Crystal & Space group & System & Method & Static dielectric constant \\
\hline
KRhO2 & R3m & - & PBEsol & 9.9 \\
MgGaScSe2Te2 & C2 & on the lattice of MgGaAlSe2Te2 & PBEsol & 11.6 \\
CsScCdI6 & P312 & - & PBEsol & 8.7 \\
HfSn2O6 & P-31m & +2.4% uniaxial strain along [0001], other dimensions held & r²SCAN & 17.4 \\